Computed values

* Sc2CuSn6 [Cmmm]: r²SCAN first-neighbor distance r(Cu–Sn) 2.72 Å, nearest-neighbour Sn–Sn distance 2.94 Å, first-neighbor distance r(Sc–Sn) 3.13 Å
* Pd4CuAs2 (palladium copper arsenide) [#123]: r²SCAN V/N 15 Å^3/atom